Simulation summary

At the B3LYP-D4/C-PCM with no outer waters level, the aqueous [Bi(NH$_{3}$)(OH)(H$_{2}$O)$_{5}$]²⁺ ion (distorted pentagonal bipyramidal, singlet) shows an internuclear distance between the most positively charged H and the O bonded to it of 0.972 angstrom, a zero-point vibrational energy of 445.7 kJ mol⁻¹ and a coordination number of bismuth of 7. At the B3LYP-D4/C-PCM with no outer waters level, [Ru(C$_{4}$H$_{4}$O$_{6}$)(H$_{2}$O)$_{3}$] in water (octahedral, singlet, ligand bound by 1 alcohol OH and 2 carboxyl O, protonated at alcohol O and coordinated alcohol O; ligand, in any protonation state: L-tartrate) shows an internuclear distance between the most positively charged H and the O bonded to it of 0.971 angstrom, a zero-point vibrational energy of 444.5 kJ mol⁻¹ and a coordination number of ruthenium of 6. At the B3LYP-D4/C-PCM with no outer waters level, the aqueous [As(HPO$_{4}$)(OH)$_{4}$]⁻ ion (trigonal bipyramidal, singlet, ligand bound by 1 phosphoryl O, protonated at phosphoryl O; ligand, in any protonation state: phosphate) shows an internuclear distance between the most positively charged H and the O bonded to it of 0.972 angstrom, a zero-point vibrational energy of 222.6 kJ mol⁻¹ and a coordination number of arsenic of 5. At the B3LYP-D4/C-PCM with no outer waters level, aqueous [Co(NH3)3(OH)]⁺ (tetrahedral, quartet) shows an internuclear distance between the most positively charged H and the O bonded to it of 0.968 angstrom, a zero-point vibrational energy of 331.4 kJ mol⁻¹ and a coordination number of cobalt of 4. According to B3LYP-D4/C-PCM with no outer waters, the aqueous [Ru(C$_{5}$H$_{7}$O$_{2}$)(H$_{2}$O)$_{4}$]²⁺ ion (octahedral, doublet, ligand bound by 2 carbonyl O; ligand, in any protonation state: acetylacetonate) has an internuclear distance between the most positively charged H and the O bonded to it of 0.974 angstrom, a zero-point vibrational energy of 565.1 kJ mol⁻¹ and a coordination number of ruthenium of 6. At the B3LYP-D4/C-PCM with no outer waters level, [Co(C$_{6}$H$_{5}$O$_{7}$)(H$_{2}$O)$_{3}$] in water (octahedral, singlet, ligand bound by 1 alcohol O and 2 carboxyl O, protonated at carboxyl O; ligand, in any protonation state: citrate) shows an internuclear distance between the most positively charged H and the O bonded to it of 0.973 angstrom, a zero-point vibrational energy of 519.6 kJ mol⁻¹ and a coordination number of cobalt of 6. According to B3LYP-D4/C-PCM with no outer waters, aqueous [Cu(N2H4)(H2O)5]²⁺ (octahedral, doublet, ligand bound by 1 amine N; ligand, in any protonation state: hydrazine) has an internuclear distance between the most positively charged H and the O bonded to it of 0.972 angstrom, a zero-point vibrational energy of 468.9 kJ mol⁻¹ and a coordination number of copper of 6. According to B3LYP-D4/C-PCM with no outer waters, aqueous [Nb(C4H4O6)(OH)3(H2O)] (distorted octahedral, singlet, ligand bound by 1 alcohol O and 1 carboxyl O, protonated at alcohol O and carboxyl O; ligand, in any protonation state: L-tartrate) has an internuclear distance between the most positively charged H and the O bonded to it of 0.970 angstrom, a zero-point vibrational energy of 412.2 kJ mol⁻¹ and a coordination number of niobium of 6.